Computed values

Rb6IF12 (space group #148)
functional: r²SCAN
mean Bader basin volume V_Bader of Rb: 27.4 Å3
mean Bader basin volume V_Bader of I: 12.1 Å3
mean Bader basin volume V_Bader of F: 19.1 Å3

BaPt4Ge (space group C2/m)
functional: r²SCAN
mean Bader basin volume V_Bader of Ba: 23.0 Å3
mean Bader basin volume V_Bader of Pt: 20.8 Å3
mean Bader basin volume V_Bader of Ge: 14.4 Å3

Mg2Sr3Sb4 (space group #12)
functional: r²SCAN+rVV10
mean Bader basin volume V_Bader of Sr: 21.1 Å3
mean Bader basin volume V_Bader of Mg: 7.7 Å3
mean Bader basin volume V_Bader of Sb: 51.6 Å3

CaBa2F8 (space group #8)
functional: r²SCAN
mean Bader basin volume V_Bader of Ba: 22.5 Å3
mean Bader basin volume V_Bader of Ca: 12.0 Å3
mean Bader basin volume V_Bader of F: 13.8 Å3

ZrLi2Rb2S4 (space group #12)
functional: r²SCAN
mean Bader basin volume V_Bader of Rb: 27.1 Å3
mean Bader basin volume V_Bader of Li: 3.4 Å3
mean Bader basin volume V_Bader of Zr: 12.9 Å3
mean Bader basin volume V_Bader of S: 33.0 Å3

TiCr2Te4 (space group #12)
functional: r²SCAN+rVV10
mean Bader basin volume V_Bader of Cr: 12.6 Å3
mean Bader basin volume V_Bader of Ti: 12.0 Å3
mean Bader basin volume V_Bader of Te: 34.3 Å3

Rb3Ca2PbF9 (space group P-3m1)
functional: r²SCAN
mean Bader basin volume V_Bader of Rb: 27.8 Å3
mean Bader basin volume V_Bader of Ca: 11.3 Å3
mean Bader basin volume V_Bader of Pb: 20.5 Å3
mean Bader basin volume V_Bader of F: 17.6 Å3

orthorhombic CuGeO3 (space group Pmma)
functional: r²SCAN+U+rVV10
mean Bader basin volume V_Bader of Cu: 10.1 Å3
mean Bader basin volume V_Bader of Ge: 7.5 Å3
mean Bader basin volume V_Bader of O: 13.5 Å3

IrLiCs2Cl6 (space group #164)
functional: r²SCAN+rVV10
mean Bader basin volume V_Bader of Cs: 35.8 Å3
mean Bader basin volume V_Bader of Li: 3.4 Å3
mean Bader basin volume V_Bader of Ir: 14.8 Å3
mean Bader basin volume V_Bader of Cl: 28.5 Å3

AuSnIrSe3 (space group Cmcm)
functional: r²SCAN
mean Bader basin volume V_Bader of Au: 28.5 Å3
mean Bader basin volume V_Bader of Sn: 20.6 Å3
mean Bader basin volume V_Bader of Ir: 17.9 Å3
mean Bader basin volume V_Bader of Se: 24.1 Å3

dichromium boride (space group #62)
functional: r²SCAN
mean Bader basin volume V_Bader of Cr: 9.5 Å3
mean Bader basin volume V_Bader of B: 9.6 Å3

Sn2AuNi (space group #164)
functional: r²SCAN
mean Bader basin volume V_Bader of Ni: 13.7 Å3
mean Bader basin volume V_Bader of Au: 23.6 Å3
mean Bader basin volume V_Bader of Sn: 20.4 Å3